Crystal & Space group & System & Functional & Result \\
\hline
CaMg$_2$Al$_2$N$_4$ & Cm, no. 8 & - & DFT-HSE06 & median energy of the optical transitions 8.618 eV \\
CaAu$_2$SiS$_4$ & I222, no. 23 & - & DFT-HSE06 & median energy of the optical transitions 6.602 eV \\
Sr$_3$Al$_3$Ge$_2$NbO$_{14}$ & P321, no. 150 & - & DFT-PBEsol & median energy of the optical transitions 9.533 eV \\
β-OsP4 & P-1 & - & DFT-PBEsol & median energy of the optical transitions 4.129 eV \\
InGaS$_3$ & Cc, no. 9 & - & HSE03 & median energy of the optical transitions 6.689 eV \\
cubic KTaO$_3$ & - & - & TASK & median energy of the optical transitions 8.165 eV \\
Cu$_2$CdGeSe$_2$S$_2$ & Fmm2, no. 42 & - & DFT-PBEsol & median energy of the optical transitions 2.812 eV; energy of mixing from Cu2CdGeSe4 and Cu2CdGeS4 in the I-42m structure 6.470 meV/atom \\
BaAl$_4$O$_7$ & Pmn2$_1$, no. 31 & Ga-for-Al substitution (site 2 of 2), 12.5% Ga-doped & DFT-r2SCAN & median energy of the optical transitions 11.80 eV \\
Mg$_2$Al$_3$GaGe$_2$N$_8$ & Cm, no. 8 & - & DFT-r2SCAN & median energy of the optical transitions 8.287 eV; energy of mixing from MgGa2GeN4 and MgAl2GeN4 in the Amm2 structure 1.141 meV/atom \\
Ag$_3$AsO$_4$ & R3c, no. 161 & - & DFT-PBEsol & median energy of the optical transitions 4.654 eV \\
Cs2Rb4Au6SbAs3 & Pm & - & r2SCAN0 & median energy of the optical transitions 4.654 eV \\
chalcopyrite CdGeP$_2$ & - & - & DFT-PBEsol & median energy of the optical transitions 3.493 eV \\
SnS & P2$_1$/m, no. 11 & - & mBEEF & median energy of the optical transitions 2.808 eV \\
RaNaAgSiS$_4$ & C2, no. 5 & - & DFT-HSE06 & median energy of the optical transitions 7.408 eV \\
BeGeP2 & Fdd2 & - & DFT-PBEsol & median energy of the optical transitions 4.471 eV \\
AlGa$_7$Ge$_4$O$_{20}$ & P2, no. 3 & - & DFT-PBEsol & median energy of the optical transitions 9.809 eV; energy of mixing from Ga2GeO5 and Al2GeO5 in the Pnnm structure 1.184 meV/atom \\
ZnY$_2$GeN$_4$ & Fmm2, no. 42 & - & mBJ & median energy of the optical transitions 6.933 eV \\
Os4Si3Ge & R3 & - & GW (G₀W₀@PBEsol) & median energy of the optical transitions 3.735 eV \\
Zn$_2$SnSiN$_4$ & Pmn2$_1$, no. 31 & - & DFT-PBEsol & median energy of the optical transitions 6.923 eV \\
Li$_3$VS$_3$Se & R3m, no. 160 & - & SCAN & median energy of the optical transitions 4.996 eV \\
CaHF & F$\bar{4}$3m, no. 216 & - & DFT-r2SCAN & median energy of the optical transitions 9.300 eV; energy of mixing from CaF2 and CaH2 in the Fm-3m structure 10.33 meV/atom \\
Y$_4$N$_2$STe$_2$ & C2/m, no. 12 & - & DD-r2SCANH & median energy of the optical transitions 5.969 eV \\
ScTaO$_4$ & Pnc2, no. 30 & - & DFT-PBEsol & median energy of the optical transitions 7.066 eV \\
RaAg2SiS4 & I222 & - & MS-B86bl & median energy of the optical transitions 6.245 eV \\
YScTa$_2$O$_8$ & P2, no. 3 & - & evGW@r2SCAN & median energy of the optical transitions 11.16 eV \\
AgBC4N4 & P-43m & - & DFT-r2SCAN & median energy of the optical transitions 8.193 eV \\
Cu$_2$Ga$_2$Te$_3$S & C2, no. 5 & - & DFT-PBEsol & median energy of the optical transitions 3.117 eV; energy of mixing from CuGaTe2 and CuGaS2 in the I-42d structure 25.83 meV/atom \\
MgSbSe3 & R-3 & - & HSE06+D3 & median energy of the optical transitions 5.343 eV \\
pyrochlore Lu$_2$Ge$_2$O$_7$ & - & - & HSE03 & median energy of the optical transitions 11.27 eV \\
Li$_5$AgO$_4$ & C2/m, no. 12 & - & mBJ & median energy of the optical transitions 4.594 eV \\
IrP$_2$ & P2$_1$/c, no. 14 & - & evGW0@r2SCAN & median energy of the optical transitions 5.096 eV \\
Ba$_7$SrGe$_4$As$_8$ & P1, no. 1 & - & DFT-PBEsol & median energy of the optical transitions 2.688 eV; energy of mixing from Ba2GeAs2 and Sr2GeAs2 in the P21/c structure 2.254 meV/atom \\